Calculated properties

When Cr1 Ru3 (Pmmn) is calculated with MACE-MPA-0 (machine-learned potential), the atomic volume is 14 Å3/atom.